Calculated properties

1. a-InGaO (In:Ga = 2:1), H atom (neighbours In at 1.78 Å (which has 4 O), In at 2.00 Å (4 O); nearest O at 2.22 and 2.64 Å) at interstitial H (charge -1; as H on metal; nearest metals In at 1.8 Å, In at 2.0 Å, Ga at 2.4 Å, Ga at 3.3 Å and Ga at 3.6 Å): LAK on r2SCAN geometries (remark: such values missed their lab check, which had only other elements; a learned potential made the glass; usually not the lowest form at this charge) ²H QCC (C_Q) 0.050 MHz, quadrupolar asymmetry 0.81